DFT results

HISS predicts that the point defect P(i)^{×} in triclinic RhAgP2O8 in P-1 (36-atom cell) has a net spin moment of the cell of 1 μB and a largest spin moment on one atom of 0.640 μB.

PBEsol gives the (010) surface of orthorhombic CdNiF4 in Cmmm (10.4 Å film) a largest spin moment on one atom of 1.671 μB.

HISS predicts that orthorhombic K2Ni4Te3Se in Amm2 has a density of states within about 0.4 eV of the Fermi level of 0.304 states/eV per atom.

OFR2 predicts that the point defect V(As)^{×} (next to 2 B and 2 Ga) in monoclinic Ga3BN2As2 in Cm (32-atom cell, from the pure elements) (remark: doubtful: it includes the strain energy of another functional's geometry) has a defect formation energy of 2.44 eV.

PBEsol gives the (100) surface of orthorhombic RhPt2B in Pmmn (4.2 Å film) a work function of 5.27 eV.

PBEsol gives a (001) thin film of VMo (about 12 Å thick ({100} on the underlying cubic axes), with Re for the outermost Mo) a work function of 4.38 eV.

PBEsol gives rhombohedral Pd8AuSn6 in R-3 a bulk modulus of 123 GPa.

HSE06 gives tetragonal Sc3Pd2 in P4/mmm a density of states within about 0.2 eV of the Fermi level of 0.800 states/eV per atom.

MS1 predicts that the point defect V(Ga)^{×} in orthorhombic SrGa2B2O7 in Cmcm (48-atom cell) has a computed widest gap near the Fermi level of 3.044 eV and a computed gap between filled and empty levels of 0.255 eV.

r2SCAN+rVV10 predicts that the point defect Rb(i)^{×} in trigonal RbNiInCl6 in P312 (27-atom cell) has a net spin moment of the cell of 5 μB and a largest spin moment on one atom of 1.436 μB.

r2SCAN-L predicts that orthorhombic Mn3FeZn2Al2 in Fmmm has a density of states within about 0.4 eV of the Fermi level of 0.549 states/eV per atom, a spin polarisation near the Fermi level of -33.85 % and a largest spin moment on one atom of 2.985 μB.

r2SCAN gives monoclinic Hf2BiSb5 in Cm a volume of 25.4 Å³ per atom.

As measured, AgGaS2 (I-42d) has a band gap of 2.6 eV. GW (G0W0@r2SCAN) predicts that tetragonal AGS has a computed widest gap near the Fermi level of 2.080 eV and a computed gap between filled and empty levels of 2.080 eV.

r2SCAN+rVV10 gives the point defect Cd(Al) in cubic Mn2CoAl in F-43m (1 in 8) (remark: doubtful: the run may have ended in a false, metastable or unconverged electronic or spin state) a substitution energy of 1.84 eV.

LAK gives a neutral Al vacancy (site 2 of 5) in GaAl5N5P in Cm (36-atom cell) a net spin moment of the cell of 1 μB and a largest spin moment on one atom of 0.287 μB.

PBEsol+SOC predicts that the point defect V(Li)^{×} (site 3 of 5) in monoclinic Li8TeSe3O16 in P2 (28-atom cell) has a net spin moment of the cell of 1 μB and a largest orbital moment on one atom, in size of 0.001 μB.

r2SCAN+rVV10 gives tetragonal MnAg3Se4 in I-42m a density of states within about 0.4 eV of the Fermi level of 0.589 states/eV per atom, a spin polarisation near the Fermi level of 41.52 % and a largest spin moment on one atom of 3.447 μB.

PBEsol gives the (11-20) surface of FeCoNi3 in R3m (6.1 Å film) a density of states within about 0.2 eV of the Fermi level of 1.125 states/eV per atom, a spin polarisation near the Fermi level of -71.48 % and a largest spin moment on one atom of 2.969 μB.

PET-OMAD-S (machine-learned potential) predicts that the (10-10) surface of RhAuSn2 in P-3m1 (10.8 Å film) has a surface energy of 0.90 J/m².

r2SCAN predicts that orthorhombic Mo5WAl8 in Amm2 (remark: doubtful: the cell and its end members may not have kept one structure) has an energy of mixing from W3Al4 and Mo3Al4 in the I4/mmm structure of -2.619 meV/atom.

PBEsol predicts that MoRu3Si2 in P4/mmm has a density of states within about 0.4 eV of the Fermi level of 0.458 states/eV per atom.

PBEsol predicts that the point defect Mn(Ir) in hexagonal Mg4IrPtSn2 in P-6m2 (1 in 4) (remark: doubtful) has a net spin moment of the cell of 1.996 μB.

HSE06+D3(BJ) predicts that Br substituting for Se (site 1 of 5) in Sn3GeS3Se5 in Pm (1 in 10) has a computed widest gap near the Fermi level of 0.992 eV and a computed gap between filled and empty levels of 0.000 eV.

HISS gives the (010) surface of MgAl2GeO6 in C2/c (10.2 Å film) a computed smallest direct gap of 4.724 eV.

HSE06 gives monoclinic FeNb2Te5S in Cm a computed band gap of 0.00 eV.

r2SCAN gives the (001) surface of monoclinic Pt5P2 in C2/c (3.7 Å film) (remark: doubtful) a work function of 5.00 eV.

HISS gives the point defect In(Pd)^{×} (site 1 of 4) in tetragonal Pd9CuIn2 in P4/mmm (24-atom cell) a density of states within about 0.4 eV of the Fermi level of 0.371 states/eV per atom.

r2SCAN predicts that a (100) film of ZrRu2Si2 (about 8 Å thick (on the ordered crystal's own axes), with Pd for the outermost Ru) (remark: doubtful) has a work function of 4.72 eV.

r2SCAN+SOC predicts that Sc substituting for Mg (4-fold site) in Mg3Nb6O11 in P-3m1 (1 in 6) (remark: doubtful: it includes the strain energy of another functional's geometry) has a substitution energy of -0.97 eV.

PBEsol gives the point defect F(O) (next to 2 Zr) in trigonal Ba3Zr2TaO9 in P-3m1 (1 in 18) a density of states within about 0.4 eV of the Fermi level of 0.214 states/eV per atom.

PBEsol predicts that orthorhombic Ba2Cu2PSb in Amm2 has a volume of 25.5 Å³ per atom.

LDA gives orthorhombic Sc8Pt6SnGe in Fmm2 (remark: doubtful: it includes the strain energy of another functional's geometry) an energy of formation of -1.08 eV per atom.